| compound | system | method | remark | result |
|---|---|---|---|---|
| α-cristobalite SiO2(101) with 4.9 single silanols per nm² | band of the O-H stretch of weakly hydrogen-bonded OH bonded to Si (2 modes per cell) at the reacting site before the step O-H* + HfBr4 → O-HfBr3* + HBr, 1.6 nm² cell | r2SCAN+rVV10 | such values missed their lab check in r2SCAN+rVV10 | harmonic wavenumber (intensity-weighted mean) 3696 cm-1; harmonic wavenumber with D in place of H 2692 cm-1 |
| H-covered Si(001)-2×1 | band of the antisymmetric B-H stretch of BH2 bonded to two Si (one mode per cell) at the reacting site after the step BH3(g) + H* → BH2* + H2(g) (at a surface Si atom), 2.4 nm² cell | r2SCAN+rVV10 | the product may have lower forms | harmonic wavenumber 2541 cm-1; anharmonic wavenumber (Morse estimate) 2437 cm-1; harmonic wavenumber with D in place of H 1897 cm-1 |